[PBE+D3(BJ)] tungsten diarsenide (WAs₂) in I4/mmm, no. 139: lowest zone-center optical phonon frequency (negative if imaginary) = 139.5 cm⁻¹
[SevenNet-0 (machine-learned potential)] Hf₂TiVO₈ in P2/m, no. 10: lowest zone-center optical phonon frequency (negative if imaginary) = -144.8 cm⁻¹
[GGA-PBEsol] SiGeO4 in I41md: lowest zone-center optical phonon frequency (negative if imaginary) = 183.1 cm⁻¹
[PET-OMat-S (machine-learned potential)] W2TeO9 in Cmmm: lowest zone-center optical phonon frequency (negative if imaginary) = 38.99 cm⁻¹
[EAM (force field)] Fe₂CoPd₃Ni₂ in Amm2, no. 38: lowest zone-center optical phonon frequency (negative if imaginary) = 82.51 cm⁻¹
[PET-MAD-S 1.6 (machine-learned potential)] ordered Si₁.₅Ge₀.₅C in Cm, no. 8: lowest zone-center optical phonon frequency (negative if imaginary) = 116.8 cm⁻¹
[MACE-MPA-0 (machine-learned potential)] ordered In₀.₁₂₅Ga₀.₆₂₅Sc₀.₂₅N in P4̄2m, no. 111: lowest zone-center optical phonon frequency (negative if imaginary) = 97.63 cm⁻¹
[GGA-PBEsol] ordered MgSe₀.₂₅Te₀.₇₅ in P4̄m2, no. 115: lowest zone-center optical phonon frequency (negative if imaginary) = 42.46 cm⁻¹, one-third of the trace of the high-frequency dielectric tensor = 5.446, direction-averaged n(0) = 2.334, birefringence Δn (ne − no) = 0.007
[PET-OMAD-S (machine-learned potential)] ordered InAs₀.₂Sb₀.₈ in P4/mmm, no. 123: lowest zone-center optical phonon frequency (negative if imaginary) = -26.03 cm⁻¹
[PET-OMat-S (machine-learned potential)] NaScNi₄Si₂ in P6̄m2, no. 187: lowest zone-center optical phonon frequency (negative if imaginary) = 71.47 cm⁻¹
[PET-OMat-S (machine-learned potential)] ordered W₀.₅Mo₀.₅ in Cmmm, no. 65, -0.8% uniaxial strain along [001]: lowest zone-center optical phonon frequency (negative if imaginary) = 140.1 cm⁻¹
[GGA-PBEsol] lonsdaleite elemental silicon: lowest zone-center optical phonon frequency (negative if imaginary) = 94.28 cm⁻¹
[GGA-PBE] GaAl2 in I4/mmm, at 5 GPa: lowest zone-center optical phonon frequency (negative if imaginary) = 102.5 cm⁻¹
[r²SCAN] NbSe2, sheet, +2.4% biaxial strain in its plane: lowest zone-center optical phonon frequency (negative if imaginary) = 122.3 cm⁻¹
[r²SCAN] CaPbSn₂O₆ in P4/mmm, no. 123: lowest zone-center optical phonon frequency (negative if imaginary) = -121.8 cm⁻¹
[GGA-PBEsol] wurtzite cadmium monosulfide in P6₃mc, no. 186: lowest zone-center optical phonon frequency (negative if imaginary) = 41.79 cm⁻¹
[DFT-LDA] CdI2-type hafnium(IV) selenide: lowest zone-center optical phonon frequency (negative if imaginary) = 100.0 cm⁻¹
[PET-OMat-S (machine-learned potential)] HgZnSTe in P3m1: lowest zone-center optical phonon frequency (negative if imaginary) = 20.59 cm⁻¹
[PET-OMAD-S (machine-learned potential)] Sc₃SbSeTe₅ in Cm, no. 8: lowest zone-center optical phonon frequency (negative if imaginary) = 51.55 cm⁻¹
[GGA-PBE] NbCo₂Ni in P4/mmm, no. 123: lowest zone-center optical phonon frequency (negative if imaginary) = 115.7 cm⁻¹
[GGA-PBEsol] alpha-elemental bismuth: lowest zone-center optical phonon frequency (negative if imaginary) = 65.89 cm⁻¹
[GGA-PBEsol] LiPdIn₂ in Fm3̄m, no. 225: lowest zone-center optical phonon frequency (negative if imaginary) = 125.1 cm⁻¹
[PBE+D3(BJ)] ordered In₀.₅Ga₀.₅Se in P6̄m2, no. 187: lowest zone-center optical phonon frequency (negative if imaginary) = 23.82 cm⁻¹
[GGA-PBEsol] trigonal Te in P3121, +2.25% uniaxial strain along [1-100]: lowest zone-center optical phonon frequency (negative if imaginary) = 80.18 cm⁻¹